DFT results

At the HSE06 with spin–orbit coupling level, electron carriers in MgBiTeO$_6$ in P$\bar{3}$1c, no. 163 shows a highest power factor normalised by the relaxation time at room temperature of 8.4 ×10¹⁰ W/(m K² s) and a highest power factor normalised by the relaxation time at 600 K of 1.4 ×10¹⁰ W/(m K² s).